BaSr$_4$N$_2$Te$_2$ (C2/m)
functional: PBEsol+D3
remark: doubtful: it relaxed to a cell whose proportions differ from the given one's by over 8%
min. optical phonon freq. at Γ (imag. as negative): 48.79 cm-1

Lu$_6$As$_2$PSb$_3$ (C2/m), on the lattice of La6As2PSb3
functional: MACE-MPA-0 (machine-learned potential)
min. optical phonon freq. at Γ (imag. as negative): 41.16 cm-1